Simulation summary

crystal & case & theory & remark & result \\
\hline
a-In–Ga–Zn–O with cation ratio In:Ga:Zn = 1:2:1 & mean spectrum of 8 random O atoms, undefected host, quenched structure no. 4, broadening width 1 eV, energies corrected to reproduce the experimental peak in ZnO & r2SCAN with a full core hole & not checked against measurements; a learned potential made the glass & O K-edge XANES peak cross-section (only peak) 1.06 Mb \\
a-InGaZnO4 at a low density of 5.53 g/cm³ & O atom (neighbours Ga at 1.88 Å (which has 4 O), In at 2.12 Å (5 O), In at 2.18 Å (5 O); 2.89 Å from the defect) at an O vacancy (charge +2; the missing O was bonded to 3 In; nearest metals In at 2.3 Å, In at 2.4 Å, In at 3.0 Å, Ga at 3.5 Å and In at 3.6 Å), broadening width 1 eV, energies corrected to reproduce the experimental peak in ZnO & LAK with a full core hole on r2SCAN geometries & not checked against measurements; a learned potential made the glass; includes a lasting rearrangement of the glass & O K-edge XAS peak cross-section (1st of 2 peaks) 0.89 Mb; σ_peak (O K-edge, 2nd of 2 peaks) 0.67 Mb \\
amorphous form of In2O3 & O atom (of a hydroxyl; neighbours In at 2.18 Å (which has 5 O), In at 2.20 Å (6 O), In at 2.25 Å (5 O); H at 0.972 Å; 0.97 Å from the defect) at interstitial H (charge +1; as a hydroxyl; nearest metals In at 2.6 Å, In at 2.6 Å, In at 2.7 Å, In at 3.1 Å and In at 3.3 Å), broadening width 1 eV, energies corrected to reproduce the experimental peak in ZnO & r2SCAN with half a core hole & not checked against measurements; a learned potential made the glass & O K-edge XAS peak cross-section (1st of 2 peaks) 1.24 Mb; σ_peak (O K-edge, 2nd of 2 peaks) 0.41 Mb \\
a-In-Ga-O (cation ratio In:Ga = 3:1) & O atom (neighbours In at 2.11 Å (which has 6 O), In at 2.17 Å (6 O), In at 2.17 Å (6 O)), undefected host, quenched structure no. 4, broadening width 1 eV, energies corrected to reproduce the experimental peak in ZnO & r2SCAN with half a core hole & not checked against measurements; a learned potential made the glass & O K-edge XAS peak cross-section (1st of 2 peaks) 1.13 Mb; σ_peak (O K-edge, 2nd of 2 peaks) 1.05 Mb \\
a-In–Ga–Zn–O with cation ratio In:Ga:Zn = 1:3:6 & O atom (neighbours Ga at 1.79 Å (which has 4 O), Zn at 1.89 Å (4 O), Zn at 1.97 Å (5 O)), undefected host, quenched structure no. 2, broadening width 1 eV, energies corrected to reproduce the experimental peak in ZnO & LAK with a full core hole on r2SCAN geometries & not checked against measurements; a learned potential made the glass & O K-edge XANES peak cross-section (only peak) 1.24 Mb \\
a-In–Ga–Zn–O with cation ratio In:Ga:Zn = 3:1:1 & O atom (neighbours Ga at 1.83 Å (which has 4 O), Zn at 2.02 Å (4 O), In at 2.22 Å (5 O), In at 2.41 Å (6 O); 3.08 Å from the defect) at an O vacancy (charge +2; the missing O was bonded to 2 In, 1 Ga and 1 Zn; nearest metals Zn at 2.1 Å, In at 2.5 Å, In at 2.5 Å, Ga at 2.7 Å and In at 3.5 Å), broadening width 1 eV, energies corrected to reproduce the experimental peak in ZnO & r2SCAN with a full core hole & not checked against measurements; a learned potential made the glass; includes a lasting rearrangement of the glass & O K-edge XAS peak cross-section (1st of 2 peaks) 1.08 Mb; σ_peak (O K-edge, 2nd of 2 peaks) 0.48 Mb \\
a-In-Zn-O (cation ratio In:Zn = 1:3) & O atom (neighbours Zn at 1.96 Å (which has 4 O), Zn at 2.05 Å (4 O), In at 2.07 Å (5 O), Zn at 2.36 Å (5 O), Zn at 2.44 Å (5 O)), undefected host, quenched structure no. 2, broadening width 1 eV, energies corrected to reproduce the experimental peak in ZnO & r2SCAN with a full core hole & not checked against measurements; a learned potential made the glass & O K-edge XAS peak cross-section (1st of 2 peaks) 0.92 Mb; σ_peak (O K-edge, 2nd of 2 peaks) 0.40 Mb \\
a-In–Ga–Zn–O with cation ratio In:Ga:Zn = 10:1:1 & O atom (neighbours In at 2.04 Å (which has 5 O), In at 2.08 Å (6 O), In at 2.09 Å (5 O)), undefected host, quenched structure no. 4, broadening width 1 eV, energies corrected to reproduce the experimental peak in ZnO & r2SCAN with half a core hole & not checked against measurements; a learned potential made the glass & O K-edge XAS peak cross-section (1st of 3 peaks) 0.98 Mb; σ_peak (O K-edge, 2nd of 3 peaks) 0.76 Mb; O K-edge XANES peak cross-section (peak 3 of 3) 0.81 Mb \\
a-In–Ga–Zn–O with cation ratio In:Ga:Zn = 3:1:2 & O atom (neighbours Zn at 1.86 Å (which has 3 O), In at 2.17 Å (5 O), In at 2.21 Å (5 O), Zn at 2.35 Å (5 O)), undefected host, quenched structure no. 3, broadening width 1 eV, energies corrected to reproduce the experimental peak in ZnO & LAK with a full core hole on r2SCAN geometries & not checked against measurements; a learned potential made the glass & O K-edge XAS peak cross-section (1st of 3 peaks) 1.10 Mb; σ_peak (O K-edge, 2nd of 3 peaks) 0.64 Mb; O K-edge XANES peak cross-section (peak 3 of 3) 0.67 Mb \\
a-In-Zn-O (cation ratio In:Zn = 1:1) & O atom (neighbours Zn at 1.98 Å (which has 4 O), Zn at 2.00 Å (4 O), In at 2.14 Å (6 O), Zn at 2.16 Å (4 O)), undefected host, quenched structure no. 3, broadening width 1 eV, energies corrected to reproduce the experimental peak in ZnO & r2SCAN with a full core hole & not checked against measurements; a learned potential made the glass & O K-edge XAS peak cross-section (1st of 3 peaks) 1.00 Mb; σ_peak (O K-edge, 2nd of 3 peaks) 0.87 Mb; O K-edge XANES peak cross-section (peak 3 of 3) 0.65 Mb \\
a-In–Ga–Zn–O with cation ratio In:Ga:Zn = 4:1:1 & O atom (neighbours In at 2.05 Å (which has 5 O), In at 2.11 Å (6 O), Zn at 2.16 Å (5 O), In at 2.19 Å (6 O)), undefected host, quenched structure no. 3, broadening width 1 eV, energies corrected to reproduce the experimental peak in ZnO & r2SCAN with a full core hole & not checked against measurements; a learned potential made the glass & O K-edge XAS peak cross-section (1st of 3 peaks) 0.89 Mb; σ_peak (O K-edge, 2nd of 3 peaks) 0.73 Mb; O K-edge XANES peak cross-section (peak 3 of 3) 0.41 Mb \\
a-In–Ga–Zn–O with cation ratio In:Ga:Zn = 1:1:4 & O atom (neighbours Ga at 1.87 Å (which has 4 O), Zn at 2.04 Å (4 O), In at 2.18 Å (5 O), Zn at 2.23 Å (5 O)), undefected host, quenched structure no. 3, broadening width 1 eV, energies corrected to reproduce the experimental peak in ZnO & r2SCAN with half a core hole & not checked against measurements; a learned potential made the glass & O K-edge XAS peak cross-section (1st of 4 peaks) 0.89 Mb; σ_peak (O K-edge, 2nd of 4 peaks) 1.23 Mb; O K-edge XANES peak cross-section (peak 3 of 4) 1.28 Mb; oxygen K-edge X-ray absorption cross section at peak 4 of 4 0.56 Mb \\
a-In–Ga–Zn–O with cation ratio In:Ga:Zn = 5:1:3 & O atom (neighbours In at 2.04 Å (which has 5 O), In at 2.04 Å (5 O), In at 2.13 Å (6 O); 2.35 Å from the defect) at an O vacancy (charge +2; the missing O was bonded to 3 In and 1 Zn; nearest metals In at 2.3 Å, In at 2.7 Å, Zn at 2.7 Å, In at 2.8 Å and In at 3.4 Å), broadening width 1 eV, energies corrected to reproduce the experimental peak in ZnO & r2SCAN with half a core hole & not checked against measurements; a learned potential made the glass; includes a lasting rearrangement of the glass & O K-edge XAS peak cross-section (1st of 3 peaks) 1.03 Mb; σ_peak (O K-edge, 2nd of 3 peaks) 0.83 Mb; O K-edge XANES peak cross-section (peak 3 of 3) 0.47 Mb \\
a-In–Ga–Zn–O with cation ratio In:Ga:Zn = 1:1:2 & O atom (neighbours Ga at 1.80 Å (which has 4 O), Ga at 2.06 Å (6 O), In at 2.11 Å (5 O); 3.51 Å from the defect) at an O vacancy (charge 0; the missing O was bonded to 1 In, 1 Ga and 2 Zn; nearest metals Zn at 1.6 Å, Zn at 1.7 Å, In at 2.1 Å, Ga at 2.9 Å and Ga at 3.7 Å), broadening width 1 eV, energies corrected to reproduce the experimental peak in ZnO & r2SCAN with half a core hole & not checked against measurements; a learned potential made the glass; includes a lasting rearrangement of the glass & O K-edge XAS peak cross-section (1st of 3 peaks) 1.10 Mb; σ_peak (O K-edge, 2nd of 3 peaks) 0.82 Mb; O K-edge XANES peak cross-section (peak 3 of 3) 0.57 Mb \\
amorphous In-Ga-Zn oxide (In:Ga:Zn = 2:1:1) & O atom (neighbours Zn at 1.94 Å (which has 4 O), In at 2.05 Å (6 O), In at 2.11 Å (6 O)), defect-free, quenched sample 4, 1 eV broadening, energy scale calibrated to ZnO's measured peak & LAK with a full core hole on r2SCAN geometries & not checked against measurements; a learned potential made the glass & O K-edge XAS peak cross-section (1st of 3 peaks) 0.88 Mb; σ_peak (O K-edge, 2nd of 3 peaks) 0.56 Mb; O K-edge XANES peak cross-section (peak 3 of 3) 0.63 Mb \\
a-In–Ga–Zn–O with cation ratio In:Ga:Zn = 5:1:6 & O atom (neighbours Ga at 1.84 Å (which has 4 O), In at 2.21 Å (6 O), In at 2.36 Å (5 O)), undefected host, quenched structure no. 3, broadening width 1 eV, energies corrected to reproduce the experimental peak in ZnO & LAK with a full core hole on r2SCAN geometries & not checked against measurements; a learned potential made the glass & O K-edge XAS peak cross-section (1st of 3 peaks) 0.98 Mb; σ_peak (O K-edge, 2nd of 3 peaks) 0.73 Mb; O K-edge XANES peak cross-section (peak 3 of 3) 0.59 Mb \\
a-In–Ga–Zn–O with cation ratio In:Ga:Zn = 2:2:1 & O atom (of a hydroxyl; neighbours Ga at 1.83 Å (which has 4 O), In at 2.16 Å (6 O); H at 1.004 Å; 1.0 Å from the defect) at interstitial H (charge +1; as a hydroxyl; nearest metals Ga at 2.3 Å, Ga at 2.5 Å, Ga at 2.6 Å, In at 2.7 Å and In at 3.5 Å), broadening width 1 eV, energies corrected to reproduce the experimental peak in ZnO & r2SCAN with a full core hole & not checked against measurements; a learned potential made the glass; includes a lasting rearrangement of the glass & O K-edge XAS peak cross-section (1st of 3 peaks) 0.78 Mb; σ_peak (O K-edge, 2nd of 3 peaks) 1.32 Mb; O K-edge XANES peak cross-section (peak 3 of 3) 0.42 Mb \\
amorphous In-Ga-Zn oxide (In:Ga:Zn = 2:1:2) & O atom (neighbours Ga at 1.85 Å (which has 4 O), Zn at 1.99 Å (5 O), In at 2.19 Å (6 O)), defect-free, quenched sample 3, 1 eV broadening, energy scale calibrated to ZnO's measured peak & r2SCAN with half a core hole & not checked against measurements; a learned potential made the glass & O K-edge XAS peak cross-section (1st of 2 peaks) 1.35 Mb; σ_peak (O K-edge, 2nd of 2 peaks) 0.47 Mb \\
amorphous form of Ga2O3 & O atom (neighbours Ga at 1.85 Å (which has 4 O), Ga at 1.89 Å (5 O), Ga at 2.04 Å (5 O); 2.37 Å from the defect) at an O vacancy (charge +2; the missing O was bonded to 3 Ga; nearest metals Ga at 2.1 Å, Ga at 2.1 Å, Ga at 2.3 Å, Ga at 2.7 Å and Ga at 3.1 Å), broadening width 1 eV, energies corrected to reproduce the experimental peak in ZnO & r2SCAN with half a core hole & not checked against measurements; a learned potential made the glass & O K-edge XAS peak cross-section (1st of 2 peaks) 1.18 Mb; σ_peak (O K-edge, 2nd of 2 peaks) 0.98 Mb \\
a-In-Ga-O (cation ratio In:Ga = 1:1) & O atom (neighbours Ga at 1.93 Å (which has 4 O), In at 2.08 Å (5 O), In at 2.22 Å (6 O), In at 2.32 Å (6 O); 2.05 Å from the defect) at an O vacancy (charge +2; the missing O was bonded to 4 In; nearest metals In at 2.1 Å, In at 2.2 Å, In at 2.5 Å, In at 2.7 Å and Ga at 3.7 Å), broadening width 1 eV, energies corrected to reproduce the experimental peak in ZnO & LAK with a full core hole on r2SCAN geometries & not checked against measurements; a learned potential made the glass & O K-edge XAS peak cross-section (1st of 3 peaks) 1.28 Mb; σ_peak (O K-edge, 2nd of 3 peaks) 0.77 Mb; O K-edge XANES peak cross-section (peak 3 of 3) 0.39 Mb \\
a-In–Ga–Zn–O with cation ratio In:Ga:Zn = 4:2:3 & O atom (neighbours Zn at 2.00 Å (which has 4 O), Zn at 2.04 Å (4 O), Zn at 2.05 Å (4 O), In at 2.11 Å (4 O)), undefected host, quenched structure no. 4, broadening width 1 eV, energies corrected to reproduce the experimental peak in ZnO & r2SCAN with a full core hole & not checked against measurements; a learned potential made the glass & O K-edge XAS peak cross-section (1st of 2 peaks) 0.68 Mb; σ_peak (O K-edge, 2nd of 2 peaks) 1.07 Mb \\
a-In–Ga–Zn–O with cation ratio In:Ga:Zn = 1:3:2 & O atom (neighbours Ga at 1.84 Å (which has 4 O), Ga at 1.85 Å (4 O), Zn at 1.97 Å (4 O)), undefected host, quenched structure no. 2, broadening width 1 eV, energies corrected to reproduce the experimental peak in ZnO & LAK with a full core hole on r2SCAN geometries & not checked against measurements; a learned potential made the glass & O K-edge XAS peak cross-section (1st of 2 peaks) 1.43 Mb; σ_peak (O K-edge, 2nd of 2 peaks) 0.85 Mb \\